r2SCAN predicts that an InCr₂Cl₆(112̄0) slab (No. 162) (9.3 Å thick film) has a maximum site-projected spin moment of 3.358 μB.
TM gives a Lu₂O₂Se(112̄0) slab (No. 164) (7.4 Å thick film) a conduction band minimum below the vacuum level of 2.65 eV.